First-principles data

formula & functional & result \\
\hline
Se dopant occupying Si site 1 in the amorphous Ti$_{0.50}$Si$_{0.50}$ contact film on Si (wide sample 1, neighboring atoms: 4 Ti and 3 Si) & r2SCAN (VASP, unrelaxed) & bulk-to-site segregation energy -1.32 eV; change in electron Schottky barrier height -0.00898 eV \\
Sb substituting for Ge in plane 2 at the interface of amorphous Ti$_{0.50}$(Si,Ge)0.50 on Si$_{0.5}$Ge$_{0.5}$ (site 3, with 1 Ti, 3 Ge and 1 Si neighbors, sample 13) & r2SCAN (VASP, relaxed, spin orbit: False) & bulk-to-site segregation energy -1.08 eV; change in electron Schottky barrier height -0.131 eV; ΔV on dopant incorporation 8.94 Å³ \\
S dopant occupying Si site 5 in the amorphous Ti$_{0.50}$Si$_{0.50}$ contact film on Si (wide sample 4, neighboring atoms: 6 Ti and 2 Si) & PET-MAD (a learned potential, unrelaxed) & bulk-to-site segregation energy -1.73 eV \\
gallium dopant on germanium site 17 (surrounded by 5 Ti, 1 Ge and 3 Si) in an amorphous Ti$_{0.50}$(Si,Ge)0.50 contact layer on Si$_{0.5}$Ge$_{0.5}$ (wide sample 3) & PET-MAD (a learned potential, unrelaxed) & bulk-to-site segregation energy 0.141 eV \\
amorphous Ni$_{0.50}$Ge$_{0.50}$ contact on Ge (sample 1) with C in place of the Ge atom at site 3 in the film (adjacent to 1 Ni and 3 Ge) & PET-MAD (a learned potential, unrelaxed) & bulk-to-site segregation energy 0.119 eV \\
B for Si in plane 5 (site 3, with 1 Ge and 3 Si as neighbours) at a contact of amorphous Ti0.50(Si,Ge)0.50 on Si0.5Ge0.5, wide sample 3 & r2SCAN (VASP, relaxed) & bulk-to-site segregation energy -0.139 eV; change in electron Schottky barrier height 0.381 eV; ΔV on dopant incorporation -11.8 Å³ \\
amorphous Ti$_{0.50}$Si$_{0.50}$ contact on Si (sample 6) with Ga in place of the Si atom at site 5 in the film (adjacent to 6 Ti and 2 Si) & r2SCAN (our DFT code, on VASP's structure) & bulk-to-site segregation energy -0.411 eV; change in electron Schottky barrier height 0.0145 eV \\
In substituting for Si in plane 2 (site 4, 4 Si neighbors) at the a-Ti$_{0.50}$Si$_{0.50}$/Si interface, sample 8 & r2SCAN (VASP, relaxed) & bulk-to-site segregation energy -0.978 eV; change in electron Schottky barrier height 0.224 eV; ΔV on dopant incorporation 6.08 Å³ \\
Sb substituting for Si in plane 5 (site 1, 4 Si neighbors) at the a-Mo$_{0.33}$Si$_{0.67}$/Si interface, sample 3 & r2SCAN (VASP, relaxed, force limit: 0.01, spin orbit: False) & bulk-to-site segregation energy -0.458 eV; change in electron Schottky barrier height -1.22 eV; ΔV on dopant incorporation 8.52 Å³ \\
amorphous Ti$_{0.50}$Si$_{0.50}$ contact on Si (sample 1) with As in place of the Si atom at site 8 in the film (adjacent to 7 Ti and 1 Si) & r2SCAN (VASP, relaxed) & bulk-to-site segregation energy -1.16 eV; change in electron Schottky barrier height 0.00882 eV; ΔV on dopant incorporation 2.35 Å³ \\
sample 4 of an amorphous Ti$_{0.33}$Si$_{0.67}$ contact to Si with C inserted in a void within the film (site 1, without neighbours) & HSE06+SOC & bulk-to-site segregation energy 0.756 eV; change in electron Schottky barrier height -0.0948 eV \\
amorphous Ti$_{0.50}$Si$_{0.50}$ contact on Si (sample 4) with Sb in place of the Si atom at site 2 in the film (adjacent to 5 Ti and 2 Si) & PET-MAD (a learned potential, unrelaxed) & bulk-to-site segregation energy -0.959 eV \\
substitutional P on Si site 1 (1 Ge and 3 Si neighbors) in layer 3 of the a-Ti$_{0.33}$(Si,Ge)0.67/Si$_{0.5}$Ge$_{0.5}$ interface (sample 3) & r2SCAN (VASP, relaxed) & bulk-to-site segregation energy -0.654 eV; change in electron Schottky barrier height -0.765 eV; ΔV on dopant incorporation -3.08 Å³ \\
P substituting for Si in plane 4 (site 1, 4 Si neighbors) at the a-Ti$_{0.50}$Si$_{0.50}$/Si interface, sample 3 & PET-MAD (a learned potential, unrelaxed) & bulk-to-site segregation energy 0.208 eV \\
Si-site arsenic dopant surrounded by 3 Ti and 3 Ge within amorphous Ti$_{0.33}$(Si,Ge)0.67 in contact with Si$_{0.5}$Ge$_{0.5}$ (site 1, sample 4) & PET-MAD (a learned potential, unrelaxed) & bulk-to-site segregation energy -0.265 eV \\
amorphous Ti$_{0.50}$Si$_{0.50}$ contact on Si (sample 10) with Sn in place of the Si atom at site 1 in the film (adjacent to 1 Ti and 3 Si) & r2SCAN (VASP, relaxed) & bulk-to-site segregation energy -0.246 eV; change in electron Schottky barrier height -0.0159 eV; ΔV on dopant incorporation 7.18 Å³ \\
B substituting for Si in plane 4 (site 2, 4 Si neighbors) at the a-Hf$_{0.50}$Si$_{0.50}$/Si interface, sample 1 & HSE06+SOC & bulk-to-site segregation energy -0.665 eV; change in electron Schottky barrier height 0.968 eV \\
Se_Ge on the film side of the a-Ti$_{0.50}$(Si,Ge)0.50/Si$_{0.5}$Ge$_{0.5}$ contact (sample 4, site 3, neighbors: 4 Ti + 2 Ge + 1 Si) & r2SCAN (VASP, relaxed) & bulk-to-site segregation energy -2.43 eV; change in electron Schottky barrier height 0.0524 eV; ΔV on dopant incorporation 7.03 Å³ \\
amorphous Ti$_{0.50}$Ge$_{0.50}$ contact on Ge (sample 2) with S in place of the Ge atom at site 9 in the film (adjacent to 6 Ti and 2 Ge) & r2SCAN (VASP, relaxed) & bulk-to-site segregation energy -2.43 eV; change in electron Schottky barrier height 0.0092 eV; ΔV on dopant incorporation -1.39 Å³ \\
amorphous Ti$_{0.50}$Ge$_{0.50}$ contact on Ge (sample 1) with Ga in place of the Ge atom at site 11 in the film (adjacent to 8 Ti and 1 Ge) & r2SCAN (VASP, relaxed) & bulk-to-site segregation energy 0.333 eV; change in electron Schottky barrier height 0.00319 eV; ΔV on dopant incorporation 0.300 Å³ \\
Si/amorphous Hf$_{0.50}$Si$_{0.50}$ interface (sample 3) with Sn in place of Si at site 1 of layer 2 (neighboring atoms: 1 Hf and 4 Si) & r2SCAN (VASP, relaxed, k points: 4, spin orbit: False) & bulk-to-site segregation energy 0.00298 eV; change in electron Schottky barrier height 0.0108 eV; ΔV on dopant incorporation 9.93 Å³ \\
S for Si in plane 1 (site 1, with 2 Ge and 2 Si as neighbours) at a contact of amorphous Ti0.50(Si,Ge)0.50 on Si0.5Ge0.5, sample 11 & PET-MAD (a learned potential, unrelaxed) & bulk-to-site segregation energy -0.716 eV \\
In substituting for Si in plane 3 (site 3, 4 Si neighbors) at the a-Ni$_{0.50}$Si$_{0.50}$/Si interface, sample 3 & r2SCAN (VASP, relaxed, spin orbit: False) & bulk-to-site segregation energy -0.317 eV; change in electron Schottky barrier height 0.248 eV; ΔV on dopant incorporation 6.00 Å³ \\
P for Si in plane 1 (site 1, with 2 Pt and 2 Si as neighbours) at a contact of amorphous Pt0.50Si0.50 on Si, sample 2 & r2SCAN (VASP, relaxed) & bulk-to-site segregation energy -0.82 eV; change in electron Schottky barrier height -0.136 eV; ΔV on dopant incorporation 0.965 Å³ \\
amorphous Ti$_{0.50}$Si$_{0.50}$ contact on Si (sample 17) with B in place of the Si atom at site 8 in the film (adjacent to 7 Ti and 3 Si) & PET-MAD (a learned potential, unrelaxed) & bulk-to-site segregation energy -0.886 eV \\
B substituting for Si in plane 3 (site 1, 4 Si neighbors) at the a-Co$_{0.50}$Si$_{0.50}$/Si interface, sample 3 & HSE06+SOC & bulk-to-site segregation energy -0.449 eV; change in electron Schottky barrier height 0.623 eV \\
indium dopant on germanium site 15 (surrounded by 6 Ti, 1 Ge and 1 Si) in an amorphous Ti$_{0.50}$(Si,Ge)0.50 contact layer on Si$_{0.5}$Ge$_{0.5}$ (wide sample 3) & PET-MAD (a learned potential, unrelaxed) & bulk-to-site segregation energy 0.761 eV \\
amorphous Ti$_{0.50}$Si$_{0.50}$ contact on Si (sample 9) with Al in place of the Si atom at site 5 in the film (adjacent to 7 Ti and 1 Si) & r2SCAN (VASP, relaxed) & bulk-to-site segregation energy -0.508 eV; change in electron Schottky barrier height 0.0113 eV; ΔV on dopant incorporation 2.45 Å³ \\
substitutional Al on Ge site 4 of plane 3, with 2 Ge and 2 Si nearest neighbors, in sample 3 of an amorphous Ti$_{0.50}$(Si,Ge)0.50 contact to Si$_{0.5}$Ge$_{0.5}$ & PET-MAD (a learned potential, unrelaxed) & bulk-to-site segregation energy -0.0359 eV \\
substitutional Ga on Si site 2 (2 Ge and 2 Si neighbors) in layer 4 of the a-Ni$_{0.50}$(Si,Ge)0.50/Si$_{0.5}$Ge$_{0.5}$ interface (sample 1) & r2SCAN (VASP, relaxed) & bulk-to-site segregation energy -0.243 eV; change in electron Schottky barrier height 0.623 eV; ΔV on dopant incorporation 0.609 Å³ \\